First-principles data

compound & system & theory & remark & gas-phase electronic part of the Gibbs energy barrier at 25 °C [kJ/mol] & continuum solvation part of the Gibbs energy barrier at 25 °C [kJ/mol] & zero-point part of the Gibbs energy barrier at 25 °C [kJ/mol] & thermal enthalpy part of the Gibbs energy barrier at 25 °C [kJ/mol] & entropic (-TΔS) part of the Gibbs energy barrier at 25 °C [kJ/mol] \\
\hline
acidic hydrolysis of Ge(OH)F$_2$-OSiH$_3$ (model cluster for the oxide of SiGe) at its Ge–O bond using H$_3$O⁺ in aqueous medium & with 3 extra explicit water molecules and 1 M etchant, via an associative route & ωB97M-V/SMD//B3LYP-D4 & this method missed its lab check; probably too high, as the hydronium must stay beside the bond & -13.5 & -9.7 & 14.0 & -6.0 & 66.1 \\